When a F atom occupying an O lattice site (FO) in tetragonal CuO in P42/mmc (12.5% F) is calculated with DFT-r2SCAN, the density of states within about 0.4 eV of the Fermi energy is 0.607 states/eV per atom.

When the (100) surface of NaAuO2 in Cmcm (9.0 Å film) is calculated with SCAN+rVV10 (remark: doubtful: it includes the strain energy of another functional's geometry), the E_surf is 0.37 J m-2.

We ran r2SCAN+rVV10 on a Mn atom occupying a Cu lattice site (MnCu) in tetragonal HfPt6Cu in P4/mmm (1 in 4) (remark: doubtful) and found that its net μ_spin per cell is 4.349 μB.

We ran DFT-PBEsol on a neutral Mg vacancy defect (VMg) in orthorhombic MgInBr3 in Pnma (40-atom cell, from the pure elements) and found that its E_f is 3.45 eV.